- CaBe<sub>2</sub>Ge<sub>2</sub> [No. 129]: r²SCAN resistivity at 300 K (a) 8.4 μΩ cm, resistivity at 300 K (c) 76 μΩ cm
- CaScPt<sub>2</sub> [No. 123]: PBEsol + spin-orbit coupling resistivity at 300 K (a) 9.2 μΩ cm, resistivity at 300 K (c) 9.3 μΩ cm